Formula	Space group	System	Method	Remark	Result
Y3Si6N11	P4bm	point defect B_{Si}	the study of a defect (r²SCAN, against HSE06's band edges, with one trapped carrier's self-interaction removed)	-	dopant formation energy at mid-gap 1.23 eV
RuIr3Zn12	P-6m2	(0001) surface	the study of adsorption in HSE06 (starting from r²SCAN's structures)	-	HSE06-calculated carbon adsorption energy ΔE_C 3.82 eV
CaHgSn2N2	P-3m1	-	r²SCAN+rVV10	-	total magnetic moment per atom 0.00 μB/atom
Ca4MgTeSe4	I4/m	-	r²SCAN+rVV10	-	formation energy from the elements -2.04 eV/atom
(011)-oriented CoGe surface	Pnma	-	r2SCAN	on (011), nearest to Co	r2SCAN E_act for H2_ads dissociation 0.11 eV; DFT-r2SCAN transition-state energy for bond cleavage in H2 -0.32 eV; adsorption energy ΔE_ads of H2 dissociated into neighboring fragments, calculated with r2SCAN -0.55 eV
V15OsB16	P-4m2	osmium dissolved at low concentration	r2SCAN	-	dopant solution energy 0.26 eV; dopant solution energy at the solubility limit 0.26 eV; volume change per dopant atom 1.2 Å^3; Eb (solute–vacancy) 0.81 eV
(-112)-oriented NdTbGaAlO6 surface	P-1	against: GaN	r2SCAN	4f levels left out	ionisation energy I at the semilocal level 7.20 eV; semi-local DFT electron affinity (EA) 1.38 eV
ordered AlSe0.5S0.5	R3m	point defect H_{i}	the study of a defect (r²SCAN+rVV10, against HSE06's band edges)	-	E_f(defect) at EF = (EV + EC)/2 for the most favorable chemical potentials 0.86 eV
Cu2NiSn	Pmmn	-	r2SCAN	-	modulus of rigidity 49 GPa; elastic modulus (E) 133 GPa
Zr2CSb2	P-3m1	-	r2SCAN	-	calculated density 6.59 g/cm^3; formation energy ΔEcp relative to the most competing phases 102 meV/atom; atomization energy per atom 5.50 eV/atom; DOS(EF) 0.29 per eV per atom
RbScCr2O8	Pnma	-	r2SCAN	-	Wulff shape elongation 1.19; equilibrium morphology flatness 1.73; surface area fraction of the dominant form on the equilibrium crystal shape 46 %; area-weighted mean surface energy from the Wulff construction 0.35 J/m^2; nanoparticle formation energy (size 5 nm) -2.319 eV/atom; sphericity (Wulff construction) 0.82
Sc3Ru4Bi	Im-3m	-	r²SCAN+rVV10	-	formation energy from the elements -0.49 eV/atom
(102)-oriented Ir4Cu2Ga9 surface	P-4c2	-	r2SCAN	-	specific surface energy 1.28 J/m^2
Rb3BO3	R-3c	-	r2SCAN	-	volume 20.3 Å³/atom
Zr7C6	C2/m	-	r2SCAN	-	calculated density 6.42 g/cm^3; formation energy ΔEcp relative to the most competing phases 13 meV/atom; atomization energy per atom 7.55 eV/atom; DOS(EF) 0.19 per eV per atom
Ti2CdN	P-3m1	-	r2SCAN	-	calculated density 6.46 g/cm^3; formation energy ΔEcp relative to the most competing phases 11 meV/atom; atomization energy per atom 4.91 eV/atom; DOS(EF) 0.59 per eV per atom
TaMoTeF15	P-3	-	HSE06	-	calculated minimum direct band gap 4.28 eV
CaGeSi	R-3m	-	HSE06	-	calculated bandgap 0.00 eV
Mg2SnO4	R3m	no spin	r2SCAN	-	volume 11.3 Å³/atom
Sr2Al2Ge3	C2/m	-	r2SCAN	-	modulus of rigidity 33 GPa; elastic modulus (E) 81 GPa
MgAl2SiO6	R3	-	r²SCAN+rVV10	-	K0 244 GPa
Ga2GeO5	C2/c	-	HSE06	-	calculated bandgap 4.39 eV
Zn3W3O8	P213	-	r2SCAN	-	calculated density 9.38 g/cm^3; formation energy ΔEcp relative to the most competing phases 79 meV/atom; atomization energy per atom 5.41 eV/atom
W2MoO9	P-1	-	r²SCAN+U	with most of the surface rearranged	area-weighted mean surface energy from the Wulff construction 0.42 J/m^2; surface area fraction of the dominant form on the equilibrium crystal shape 30 %; equilibrium morphology flatness 1.24; Wulff shape elongation 1.35; sphericity (Wulff construction) 0.84; nanoparticle formation energy (size 5 nm) -2.022 eV/atom
Rb2KMg2F7	I4/mmm	-	r²SCAN+rVV10	-	K0 60 GPa
Y20Hf9N32	R32	-	HSE06	-	volume 14.2 Å³/atom
TlBa6Ru4NbO18	P-3m1	face: (0 0 1)	r²SCAN+rVV10	-	relative area of the {0001} form in the equilibrium morphology 65 %
ZnCN2	I-4m2	-	r2SCAN	-	total magnetic moment per atom 0.00 μB/atom
V3Re4N6	P-6m2	-	r2SCAN	-	total magnetic moment per atom 0.00 μB/atom
ordered Na0.5Li2.5Co4Al5	P4mm	-	PBEsol	-	calculated density 3.88 g/cm^3; formation energy ΔEcp relative to the most competing phases 38 meV/atom; DOS(EF) 0.43 per eV per atom
BaNd4Os5Si15	I4	-	r2SCAN	-	modulus of rigidity 64 GPa; elastic modulus (E) 162 GPa
NbNi8InGa6	Pm-3m	-	r²SCAN+rVV10	-	calculated density 9.02 g/cm^3; formation energy ΔEcp relative to the most competing phases 87 meV/atom; atomization energy per atom 4.48 eV/atom; DOS(EF) 0.49 per eV per atom